compound, symmetry, system, functional, remark, result
wurtzite BeO, P63mc, "Li on Be's site, with the pure elements as reservoirs", r2SCAN with HSE06 band edges, not checked against measurements, defect formation enthalpy with the Fermi energy at midgap 1.16 eV; thermodynamically stable charge state at EF = E_VBM + Eg/2 -1 e
"MgO(100) from a bare start, with 8.5 O per nm² substituted, each by 2 F", -, "removal of one surface atom as MgF2(g), cell area 1.41 nm²", HSE06//r2SCAN+rVV10, "not checked against measurements; a rebuilt layer, which a real surface needn't reach; an upper bound", "lowest-energy removal cost among the sites examined, any ligands taken off the surface 4.35 eV"